Within PBEsol, the ordered Hf0.25Zr0.5Ti0.25O2 (010) surface (Imm2, no. 44) (10.1 Å film) (remark: doubtful: a label or description may not fit the structure that was computed) is found to have a conduction band minimum below the vacuum level of 4.96 eV.

The (100) surface plane of LaCoPO (lanthanum cobalt phosphide oxide) (P4/nmm, no. 129) (5.8 Å film) was studied in vdW-DF-C09, where its work function equals 3.25 eV.

A Sn substitutional on Al (SnAl) in Ti3Ir2NiAl3 (P-62m, no. 189) (1 in 9) was studied in HSE06, where its density of electronic states g(E) within roughly 0.4 eV on either side of the Fermi level equals 0.183 states/eV per atom.

the La2YIn3Te6 (010) surface (C2/m, no. 12) (13.3 Å film) was studied in BEEF-vdW, where its conduction band minimum below the vacuum level equals 3.28 eV.

Within PET-OMat-S (machine-learned potential), Hf4MnFe3 (P4/mmm, no. 123) is found to have a Hill-averaged shear modulus GH of 78.37 GPa, a VRH-averaged elastic modulus E of 203.2 GPa, an elastic stiffness constant C11 of 323.1 GPa, an elastic stiffness constant C12 of 91.16 GPa, an elastic stiffness constant C13 of 87.14 GPa and an elastic stiffness constant C33 of 320.1 GPa.

Within mBEEF, ordered In0.875Ga0.125Se0.625S0.375 (P3m1, no. 156) is found to have a calculated widest DOS gap near the Fermi level EF of 0.809 eV and a calculated occupied-unoccupied gap of 0.809 eV.

A Si substitutional on Ge (SiGe) in CaRh6Ge3Sb (P-6m2, no. 187) (1 in 9) was studied in r2SCAN, where its lattice parameter a equals 7.303 Å, its c lattice constant equals 3.826 Å, its average nearest-neighbor distance at the 6-coordinate dopant site equals 2.463 Å and its relative variation of the volume per atom equals -0.498 %.

The (110) surface of La2Ni (C2/m) (7.0 Å film) was studied in HSE06, where its calculated energy gap equals 0.00 eV.